DFT results

We ran harmonic transition-state theory on optB88-vdW//rev-vdW-DF2 on the dissociation of adsorbed CHCHCCHCHO into adsorbed CCHCCHCHO and H on Ru(0001) (remark: the same calculation in rev-vdW-DF2 missed its lab check on barriers) and found that its 200 °C forward rate constant, log10(k/s⁻¹) is 10.1, its 300 °C forward rate constant, log10(k/s⁻¹) is 10.7, its 400 °C forward rate constant, log10(k/s⁻¹) is 11.1 and its log10 of the reverse rate constant in s⁻¹ at 300 °C, per site at unit coverages is 8.0.
When CH2OH* → CHOH* + H* on the Si-terminated tetragonal MoSi2(112) surface is calculated with harmonic transition-state theory on rev-vdW-DF2 (remark: this method missed its lab check on barriers; the barrier may be too low, as DFT didn't follow the whole path), the 200 °C forward rate constant, log10(k/s⁻¹) is -1.2, the 300 °C forward rate constant, log10(k/s⁻¹) is 1.2 and the 400 °C forward rate constant, log10(k/s⁻¹) is 2.9.